PtSn2TiS8 [P2/m, #10], neutral point defect H_{i}, supercell of 24 atoms by HSE06+D3(BJ) → density of electronic states g(E) within roughly 0.4 eV on either side of the Fermi level 0.089 states/eV per atom
ordered Sb2AsTe0.5Se1.5 [Cm, #8] by r²SCAN+D3(BJ) → volume per atom 27.5 Å3/atom
SnTi4N2O [P-6m2, #187], neutral point defect N_{i}, supercell of 32 atoms by HSE06 → density of electronic states g(E) within roughly 0.4 eV on either side of the Fermi level 0.360 states/eV per atom
MnS2 [P63mc, #186] by r²SCAN+rVV10 → maximum local spin moment 3.164 μ_B [experiment: MnS2 (Pa-3): ordered moment = 5 μB (for Mn, 4.2 K)]
Na10AsPO8Te2 [P-4m2, #115] by r2SCAN (remark: doubtful) → hole effective mass mh* harmonically averaged over directions 1.839 m_0
(001) CsIF surface [I4/mmm, #139], d_slab = 10.5 Å by HSE06 → calculated bandgap 0.00 eV
AlV2ScO6 [R3, #146] by PBEsol → density of electronic states g(E) within roughly 0.4 eV on either side of the Fermi level 0.463 states/eV per atom, DOS spin polarization near EF 98.55 %, maximum local spin moment 1.598 μ_B
BaNi2P3 [P21/c] by PET-OMat-S (machine-learned potential) → volume per atom 20.1 Å3/atom
Fe3Pt2Ni [P4/mmm], (110) surface, 7.5 Å film by HISS → density of electronic states g(E) within roughly 0.2 eV on either side of the Fermi level 0.271 states/eV per atom, DOS spin polarization near EF -14.68 %, maximum local spin moment 3.554 μ_B
TaHfSi [P4/mbm, #127] by MACE-MPA-0 (machine-learned potential) → volume per atom 17.3 Å3/atom
AgKCO3 [Pcca, #54] by HSE06 → calculated largest eigenvalue gap in the neighborhood of the Fermi level 3.835 eV, calculated energy separation between the highest filled and lowest empty states 3.835 eV
Lu4Sr3O9 [R32, #155] by r2SCAN → calculated bandgap 3.52 eV
Pt3Sb2 [Ibam], (110) surface, 11.1 Å film by HSE06 → work function Φ 4.58 eV
Zn2Ca3Sr2 [C2/m, #12] by OFR2 → density of electronic states g(E) within roughly 0.2 eV on either side of the Fermi level 1.136 states/eV per atom
CsClF2 [C2/m, #12] by TPSS (remark: doubtful) → hole effective mass mh* harmonically averaged over directions 6.160 m_0
CrMo2WN4 [P3m1, #156] by LDA (remark: doubtful: it includes the strain energy of another functional's geometry) → heat of formation -0.79 eV per atom
PdZrGe [Pnma, #62] by r²SCAN+D3(BJ)+SOC → calculated bandgap 0.00 eV
PdAu2 [R-3m] by r2SCAN → heat of formation -0.06 eV per atom
Al4GaInP6 [P3m1, #156], neutral point defect In_{P} (site 5 of 6), supercell of 36 atoms by HSEsol (remark: doubtful: the moment doesn't fit the electron count, so bands are partly filled on this k-mesh) → calculated largest eigenvalue gap in the neighborhood of the Fermi level 0.555 eV, calculated energy separation between the highest filled and lowest empty states 0.000 eV, net spin magnetization integrated over the cell 1 μ_B, maximum local spin moment 0.185 μ_B
Sn3Lu5 [P63/mcm, #193], point defect Ti_{Lu} (8-fold site), with 10% titanium by PBEsol+DMFT → largest screened d-shell local moment in the paramagnetic phase 0.713 μ_B, largest instantaneous d-electron local moment 1.779 μ_B
RuPdSrGe2 [I-4m2, #119] by r2SCAN → heat of formation -0.65 eV per atom
MnCr3O8 [Cm, #8] by r2SCAN → G_VRH 74.20 GPa, polycrystalline Young's modulus (Hill) 196.4 GPa, maximum local spin moment 2.703 μ_B, νH 0.324, polycrystalline longitudinal sound velocity 8.109 km/s, transverse acoustic velocity vT in polycrystalline form 4.141 km/s
LaY4Ag [P4/mmm] by r²SCAN+SOC → density of electronic states g(E) within roughly 0.2 eV on either side of the Fermi level 1.571 states/eV per atom
Nb3ReSe8 [Cm], sheet, 2 layers by r2SCAN → work function Φ 5.37 eV